DFT results

[DFT-r2SCAN] Ta4MoFe in No. 123, (116) facet: work function = 3.90 eV
[DFT-r2SCAN] L10 PdZn in No. 123, (101) facet: work function = 4.73 eV
[r2SCAN+rVV10] Sc2BiO in No. 129, (001) facet: work function = 3.28 eV
[DFT-r2SCAN] Rh3Zn2Sb in P-3m1, (11-20) surface: work function = 4.82 eV
[DFT-r2SCAN] V5Ge3B in No. 193, (10-10) facet: work function = 4.69 eV
[DFT-r2SCAN] ZrRh2Cd in No. 225, (331) facet: work function = 4.12 eV
[DFT-r2SCAN] Hf4TaOs5 in No. 123, (105) facet: work function = 4.62 eV
[DFT-r2SCAN] CaLaAl in No. 194, (11-20) facet: work function = 3.16 eV
[DFT-r2SCAN] ThPb in I41/amd, (112) surface: work function = 3.67 eV
[DFT-r2SCAN] LaRu2SiC in Cmcm, (112) surface: work function = 3.69 eV
[DFT-r2SCAN] Zr2Mn3Ir in No. 166, (01-12) facet: work function = 3.89 eV
[DFT-r2SCAN] MnP-type nickel monogermanide, (001) facet, spin-paired calculation: work function = 4.55 eV
[DFT-r2SCAN] Nb4GaB in No. 124, (211) facet: work function = 4.31 eV
[r2SCAN+rVV10] PtAgBi2 in No. 164, (0001) facet: work function = 4.00 eV
[r2SCAN+rVV10] AlZr3N2 in No. 194, (10-10) facet: work function = 3.37 eV
[r2SCAN+rVV10] NiGaSn in No. 216, (100) facet, spin-paired calculation: work function = 4.40 eV
[r2SCAN+rVV10] cerium diantimonide in No. 64, (001) facet: work function = 4.74 eV
[DFT-r2SCAN] Ir3Ge4 in No. 12, (20-1) facet: work function = 4.60 eV
[r2SCAN+rVV10] Zr5TaSi4 in No. 83, (100) facet: work function = 3.63 eV
[r2SCAN+rVV10] CaAg2Bi2 in No. 63, (021) facet: work function = 4.34 eV
[DFT-r2SCAN] Zr4Cd2O in C2/m, (40-3) surface: work function = 4.20 eV
[DFT-r2SCAN] W2Si in Fddd, (010) surface: work function = 4.24 eV
[r2SCAN+rVV10] BaAg3Zn2 in Cmcm, (110) surface: work function = 3.05 eV
[r2SCAN+rVV10] WTeSe in C2/m, (100) surface: work function = 4.76 eV